[LDA + Landauer transport] (10-16)[1-210] symmetric tilt GB in hcp Ti (remark: the same calculation in r2SCAN missed its lab check; its magnetic state is unsure): specific resistance = 2.16 fΩ m², mean electron reflection probability = 60.7 %, Landauer conductance per area = 0.2813 ×10¹⁵ S/m²